compound; space group; system; functional; result
trigonal Fe4Ir7Ni; P-3m1, trigonal; -; GGA-PBEsol; "C13 134.2 GPa; C33 544.8 GPa; C44 147.2 GPa; highest spin magnetic moment among all atomic sites 2.297 μB; Poisson's ratio (Voigt–Reuss–Hill average) 0.245"
trigonal NiCuSn2; P-3m1, trigonal; Sn-site In (In_Sn), 1 of 18 replaced; r²SCAN; average DOS within approximately ±0.4 eV of the Fermi level 0.388 states/eV per atom
orthorhombic Rh3CuAl4; Pmmm, orthorhombic; neutral vacancy on the Al sublattice (V_Al) (next to 4 Cu and 4 Rh), 32-atom supercell, referenced to the pure elements; BEEF-vdW; energy of formation 2.0 eV
MgLa2SiO6; I4/m; (100) surface, 8.0 Å film; PBEsol+D3(BJ); ionization potential (IP) 5.9 eV